* clean (100)-oriented TiN surface, MoO2Cl2 adsorbed on a full inhibitor layer of iodoethane (bound by EtI → C2H5* + I*; 1.7 per nm²), less one molecule per cell,, surface cell area 1.78 nm²: optB88-vdW//r2SCAN+rVV10 (remark: not checked against measurements; its electronic state is in doubt; the inhibitors move aside, over an unknown barrier) energy of molecular adsorption, with negative values meaning bound -4.10 eV
* aminated m-HfO<sub>2</sub>(001) slab carrying bridge-bonded NH<sub>2</sub> (3.8 nm⁻²) and bridge-bonded OH (3.8 nm⁻²), reaction O-H* + HfCl4 → O-HfCl3* + HCl at a full inhibitor layer of aniline (bound by aniline + NH2* → C6H6N* + NH3; 3.8 per nm²), surface cell area 1.06 nm²: rev-vdW-DF2//r2SCAN+rVV10 (remark: not checked against measurements; from a constrained structure, not a true saddle; the slab has a lower form; the true top may be higher) transition-state level, with the zero of energy at the separated reactants 1.68 eV, activation barrier from the adsorbed state 2.16 eV, increase in TS energy caused by the inhibitor, relative to the uninhibited surface, each at its best site 2.52 eV